DFT results

Q: What does HSE06 give for an O vacancy with added Cl near the interface of amorphous SiO2 on β-Ga2O3(-201) (1.0 Å into the β-Ga2O3 from interface 1) (remark: one site in one model; shallow levels aren't counted)?
A: The favored defect charge state with the Fermi level at E<sub>V</sub> of β-Ga<sub>2</sub>O<sub>3</sub> is 1 e and the lowest-formation-energy charge state, E<sub>F</sub> at CBM of β-Ga<sub>2</sub>O<sub>3</sub> is 0.00 e.